Simulation summary

crystal & symmetry & theory & remark & ΔH$_{mix}$ relative to Y$_{3}$In$_{3}$AlGaN$_{8}$ (Cm) and Sc$_{3}$In$_{3}$AlGaN$_{8}$ (Cm) [meV/atom] \\
\hline
YSc$_{2}$In$_{3}$AlGaN$_{8}$ & Cm & DFT-LDA & doubtful: the cell and its end members may not have kept one structure & 19.74 \\